Computed values

PBEsol+SOC run on UNaKCsCl6 (space group F-43m) (remark: doubtful: the cell and its end members may not have kept one structure) finished: energy of mixing from Cs2NaUCl6 and K2NaUCl6 in the Fm-3m structure = 0.382 meV/atom